Computed values

gaseous ZnH(SiH3) (name: hydrido(silyl)zinc) was studied in binary-encounter-Bethe (BEB) theory on Hartree-Fock orbitals with an ωB97M-V threshold (remark: not checked against measurements), where its total electron ionization cross section at 10 eV equals 0.0750 Å², its total electron ionization cross section at 12 eV equals 0.502 Å², its total electron ionization cross section at 15 eV equals 1.75 Å², its total electron ionization cross section at 20 eV equals 3.72 Å², its total electron ionization cross section at 30 eV equals 6.21 Å² and its total electron ionization cross section at 50 eV equals 7.80 Å².
Within r2SCAN, oxygen vacancy near the a-HfO2/a-InGa3Zn2O8 interface (2.0 Å into the amorphous HfO2 from interface 1, total charge +2, reaction: H in the O vacancy + H on a nearby anion → the vacancy + H2) (remark: one path at one site in one model; only H's modes are counted; not checked against measurements) is found to have a zero-point energy contribution to the forward reaction barrier for hydrogen (¹H) of -0.131 eV, a ZPE(TS) − ZPE(initial state), D isotope of -0.093 eV, a zero-point energy correction to the reverse barrier for hydrogen of -0.103 eV, a change in reverse barrier height due to zero-point energy, D case of -0.073 eV, a change in reaction energy due to zero-point energy, for hydrogen of -0.028 eV and a change in reaction energy due to zero-point energy, deuterated of -0.020 eV.